Calculated properties

| Compound | Symmetry | Method | Result |
|---|---|---|---|
| ZnNi | C2/m | r²SCAN | formation energy -0.19 eV/atom |
| ZnGaSn2 | P4/mmm | r²SCAN | zinc electric field gradient (V$_{zz}$) -0.85 ×10²¹ V/m²; asymmetry parameter of the electric field gradient at Zn 0.00; size of the Zn NMR quadrupolar coupling C$_Q$ 2.51 MHz; highest Zn NQR frequency 0.753 MHz; gallium electric field gradient (V$_{zz}$) -2.47 ×10²¹ V/m²; asymmetry parameter of the electric field gradient at Ga 0.00 |
| AgTeS | P1 | r2SCAN+rVV10 | silver 4d occupation number per atom 9.9; centroid of the occupied Ag 4d PDOS (E$_{VBM}$ = 0) -4.11 eV; tellurium 5s occupation number per atom 1.9; centroid of the occupied Te 5s PDOS (E$_{VBM}$ = 0) -11.56 eV; tellurium 5p occupation number per atom 3.9; centroid of the occupied Te 5p PDOS (E$_{VBM}$ = 0) -3.67 eV |
| InRh$_2$Sc$_6$ | Immm | r²SCAN | Drude plasma energy ħΩ_p 1.56 eV; root mean square (RMS) electron velocity on the Fermi surface 1.39 ×10⁵ m/s; figure of merit ρ$_{0λ}$ 31.8 ×10⁻¹⁶ Ω m²; minimum plasma frequency 1.27 eV; ħω_p (max) 1.73 eV; ρ × λ (best axis) 25.6 ×10⁻¹⁶ Ω m² |
| AlPd$_5$Ta | P4/mmm | r²SCAN | real permittivity ε′ at 633 nm 25; ε″(633 nm) 32 |
| Ga$_3$Mn$_2$Ti$_3$ | P$\bar{6}$2m | r²SCAN | Drude plasma energy ħΩ_p 3.28 eV; root mean square (RMS) electron velocity on the Fermi surface 4.08 ×10⁵ m/s; figure of merit ρ$_{0λ}$ 20.0 ×10⁻¹⁶ Ω m²; minimum plasma frequency 2.30 eV; ħω_p (max) 4.65 eV; ρ × λ (best axis) 10.7 ×10⁻¹⁶ Ω m² |
| Zr$_4$ScTe$_8$ | R$\bar{3}$m | r2SCAN+rVV10 | density of states at the Fermi energy 0.47 per eV per atom |
| C8H3ClN3OS4 | Pna21 | r2SCAN+rVV10 | C–Cl nearest-neighbor distance 1.73 Å |
| AlRh$_2$Zr$_2$ | Immm | r²SCAN | real permittivity ε′ at 633 nm -0.56; ε″(633 nm) 16 |
| GaY$_3$O$_6$ | Cmc2$_1$ | r²SCAN | pressure coefficient of the band gap dE_g/dP 23.2 meV/GPa; calculated dE_g/d ln V -3.47 eV; calculated volume deformation potential of the minimum direct band gap -3.89 eV; bulk modulus 149 GPa |
| Zn$_9$Ni$_6$YCa$_2$ | P6/mmm | r²SCAN | interband ε$_2$ at 3 eV 12; interband ε$_2$ at 5 eV 4.3 |
| SnThRb$_2$Te$_4$ | P2/m | r2SCAN+rVV10 | Th–Te nearest-neighbor distance 3.11 Å; Sn–Te nearest-neighbor distance 3.20 Å; Rb–Te nearest-neighbor distance 3.61 Å |